DFT results

According to vdW-DF-cx, Ba2ReH7 (Cm, no. 8) has a lowest optical phonon at the zone centre (negative if imaginary) of 34.99 cm⁻¹.
At the WC level, TaRhPt (P63/mmc, no. 194) shows a density of states within about 0.2 eV of the Fermi level of 0.640 states/eV per atom.
According to r²SCAN, TiV3CN3 (Pm-3m) has a density of states within about 0.2 eV of the Fermi level of 0.676 states/eV per atom.
According to LDA, Rb2SiH6 (Fm-3m, no. 225) has a lowest optical phonon at the zone centre (negative if imaginary) of 97.97 cm⁻¹, a mean electronic relative permittivity of 3.314, a long-wavelength refractive index (mean over directions) of 1.821 and a birefringence (extraordinary less ordinary index) of 0.000.
At the GGA-PBEsol level, Ce3GaN (Pm-3m, no. 221) shows a density of states within about 0.2 eV of the Fermi level of 1.990 states/eV per atom, a spin polarisation near the Fermi level of 31.57 %, a shear modulus (Hill average) of 49.28 GPa, a Young's modulus (Hill average) of 123.0 GPa, an elastic constant C11 of 176.4 GPa and an elastic constant C12 of 34.16 GPa.
According to GGA-PBEsol, Sr2SiO4 (I4/mmm) (remark: without LO-TO splitting) has a highest zone-center phonon of 611 cm⁻¹.
At the GW (G0W0@PBE) level, LiBeP (P4/nmm, no. 129) shows a calculated band gap of 1.99 eV.
According to GGA-PBEsol, MgSc2ZrN4 (I-42m) has a formation energy of -1.49 eV per atom.
According to PET-OMat-S+D3(BJ) (machine-learned potential), ordered Ge0.5Si0.5O2 (I41md, no. 109) (-1% uniaxial strain along [110]) has a mean lattice thermal conductivity at 300 K of 29.13 W/(m K), a lattice thermal conductivity across the c axis at 300 K of 25.07 W/(m K), a lattice thermal conductivity along the c axis at 300 K of 37.25 W/(m K) and a mean lattice thermal conductivity at 300 K with a single isotope of each element of 30.17 W/(m K).
According to r²SCAN+D3(BJ)-ATM, Ba2GaNbO6 (Fm-3m) (-3% biaxial strain in the (111) plane) has an energy relative to the unstrained cell of 29.14 meV/atom and a mean in-plane stress, positive in tension of -12.48 GPa.
According to GGA-PBEsol, LuIn2GaO6 (P-6m2, no. 187) has an electron effective mass of 0.21 electron masses.
According to vdW-DF2, CaIn2S3O (Cm, no. 8) has a volume of 23.2 Å³ per atom.